DFT results

HSE06 ΔSCF on r²SCAN+rVV10 geometries gives a Si atom (in C2H8NSi; bonded to 2 H and N, and to O of the surface) of the adsorbed product of the step O-SiH(NMe2)2* → O-SiH2(NMe2)* + MeN=CH2 (earlier: SiH(NMe2)3 binds at O-H and loses NMe2 as HNMe2) on amorphous SiO2 bearing 4.1 OH groups per square nanometer (coverage 0.69 per nm²) (remark: its lab check passed, but had no case like this; one small patch, and a learned potential made the glass; the surface is metastable, as it has a lower form; the product may have lower forms) a BE(Si 2p3/2) relative to E_vac of the surface prior to adsorption (single-line experimental calibration) of 107.66 eV and a silicon 2p3/2 core-electron binding energy shift (ΔCEBE) from the same level in the substrate of -1.25 eV. r²SCAN-D4//ωB97X-D3(BJ) gives the silylation channel of the gas-phase IrCl3 + SiH4 reaction leading to Ir(SiH3)Cl2 + HCl (remark: not checked against measurements; strong spin-orbit coupling is left out) a H(products) − H(reactants) at 298 K of -80.6 kJ/mol. RPBE ΔSCF on r²SCAN+rVV10 geometries gives a C atom (in C2H5; bonded to 2 H and C, and to Rh of the surface) of the adsorbed product of the step ZnEt2 → ZnEt* + Et* on clean Rh(111) (coverage 1.01 per nm²) (remark: its lab check passed, but had no case like this; the product may have lower forms) a C 1s binding energy (referenced to the Fermi level, calibrated to one measured line) of 283.01 eV. r2SCAN meta-GGA predicts that an In atom (neighbours O at 2.01, 2.02, 2.11 and 2.12 Å; nearest metal Ga at 3.24 Å; 2.64 Å from the defect) at interstitial H (charge +1; as a hydroxyl; nearest metals Zn at 2.4 Å, In at 2.6 Å, In at 2.9 Å, In at 3.1 Å and Ga at 3.2 Å) in low-density amorphous structure of InGaZnO4 at 5.24 grams per cubic centimetre (remark: not checked against measurements; a learned potential made the glass; without the cell's charged background, about 0.2 eV higher per unit of positive charge; with the core hole its sign may differ) has an initial-state In 1s binding energy relative to the average for indium in the defect-free film of 0.64 eV and an initial-state indium 1s core-electron binding energy minus that of the same atom without the defect of 0.62 eV. rev-vdW-DF2 predicts that Si-terminated hexagonal MoSi2(10-11) with adsorbed CH3OH has an adsorption zero-point energy difference, adsorbed minus free state of 0.05 eV, a Bader net charge Q_ads of -0.07 e, a work function change upon adsorption at one adsorbate per 1.07 nm² of -0.73 eV and a highest harmonic vibrational frequency of the adsorbate of 3277 cm⁻¹. r2SCAN meta-GGA gives In-doped wurtzite GaN with In on 16.7% of cation sites (stress-free, one quasi-random Ga40In8N48 cell) (remark: not checked against measurements) an ε_⊥^S (static, E ⊥ c) of 10.18 and a c-axis static dielectric constant, strain-clamped of 11.30. r2SCAN meta-GGA predicts that an O atom (bonded to 2 In and 2 Zn; 2.77 Å from the defect) at an O vacancy holding one H (charge -1; as H on metal; the missing O was bonded to 2 In and 1 Zn; nearest metals In at 1.6 Å, In at 1.8 Å, Zn at 2.3 Å, In at 3.2 Å and In at 3.3 Å) in amorphous InZnO_x (In/Zn = 1/1) (remark: not checked against measurements; a learned potential made the glass; the structure isn't a minimum in HSE06; it may ionize in a larger cell; metals trap two of the electrons, and in HSE06 such forms are almost never as stable as charge +1; without the cell's charged background, about 0.2 eV higher per unit of positive charge; with the core hole its sign may differ) has an initial-state O 1s binding energy relative to the average for oxygen in the defect-free film of -0.32 eV and an initial-state oxygen 1s core-electron binding energy minus that of the same atom without the defect of 0.13 eV. rev-vdW-DF2 predicts that oxygen interstitial in the subsurface region of C54-TiSi2(111) (Si-terminated) (axes a < b < c, the most weakly bound atom of an adsorbed layer of 4.4 O atoms/nm² (3 per cell), with the others left on the surface, most stable site 2.15 to 4.3 Å deep) (remark: the clean surface is partly reconstructed) has a frozen-host frequency of the lowest-lying of the three vibrational modes of the oxygen atom of 330 cm⁻¹, an intermediate frequency among the three frozen-host vibrational modes of the oxygen atom of 398 cm⁻¹ and a highest of the three O normal-mode frequencies in a rigid host of 569 cm⁻¹. r²SCAN+rVV10 gives the silylating agent trimethylchlorosilane adsorbed on unpassivated cobalt (0001) (coverage 1.19 per nm², intact) (remark: this method missed its lab check; at best metastable, as a reacted form is lower in r2SCAN+rVV10) an adsorption energy E_ads (negative = exothermic) of -0.65 eV. r²SCAN+rVV10 gives the reaction GeH2(g) → GeH2* (addition to dangling bonds; the Ge atom bridges the two sites) at the two atoms of one dimer (bare Si and bare Si) on 2×1 reconstruction of the clean Si(001) surface (2.36 nm² cell) (remark: this method missed its lab check on barriers; no saddle was found) an activation energy from the start of the reaction path of 0.00 eV. HSE06 hybrid DFT predicts that a Ga dangling bond (backed by three N) with Si in place of the Ga near the interface of Si3N4 on the polar faces of GaN (0.6 Å into the GaN from interface 1, the Ga face, (0001), of GaN against Si3N4) (remark: one site in one model; this method missed its lab check) has an isotropic hyperfine coupling constant A_iso of the 29Si nucleus with the most spin density, charge state +1 of -670.6 MHz. B2GP-PLYP-D3(BJ)//ωB97X-D3(BJ) gives gaseous AuCl2⁺ (triplet, cation of: gold dichloride) (remark: the singlet is spin-contaminated, so the true gap is probably about twice this; a ground state's spin is unsure) a singlet energy relative to the triplet (without ZPE) of 0.07 eV. scalar-relativistic CCSD(T) gives an isolated neutral Cr–Ta atom pair (lowest electronic state found, head-on collision, by centre-of-mass energy) (remark: not checked against measurements; lacks spin-orbit coupling, which matters here) a minimum internuclear distance at a collision energy of 30 eV of 1.242 angstrom and a minimum internuclear distance at a collision energy of 100 eV of 1.031 angstrom. B2GP-PLYP-D3(BJ)//ωB97X-D3(BJ) predicts that the gas-phase dissociative electron attachment e⁻ + C3F8 → n-C3F7 + F⁻ (parent molecule: octafluoropropane) (remark: not checked against measurements) has a thermochemical threshold E_th(0 K) of 1.83 eV. HSE06 on r²SCAN geometries predicts that an O atom (bonded to 3 In and 1 Zn at 2.07 to 2.18 Å) in amorphous In-Zn oxide (In:Zn = 1:3) (defect-free, quenched sample 4) (remark: such values missed their lab check; a learned potential made the glass) has a ¹⁷O NMR quadrupolar coupling parameter C_Q of 3.38 MHz. scalar-relativistic PBE0 gives an isolated pair of neutral Si and Lu atoms (lowest electronic state found, relative to the separate atoms) (remark: not checked against measurements) an interaction potential at an internuclear distance of 2 Å of -0.101 eV and an interaction potential at an internuclear distance of 2.2 Å of -1.687 eV.